Task: estimate the DFT-LDA result for As on the S site in SiSSe (C2/m, No. 12) (6.25% As).
Answer: M$_{tot}$ per cell 1 Bohr magnetons and highest spin moment of any atom 0.735 Bohr magnetons

Task: estimate the HSE result for B on the Li site in ilmenite-type NbLiO$_{3}$ (25% B) (remark: doubtful: the cells may differ in a second way, such as a distortion that only some of them made, so their differences needn't come from the stated change).
Answer: computed widest band gap in the vicinity of the Fermi level 2.656 eV and computed gap between the highest occupied and lowest unoccupied levels 1.983 eV
Experimentally, undoped NbLiO3 (R3c) has an optical gap of 3.68 eV (direct, stoichiometric composition).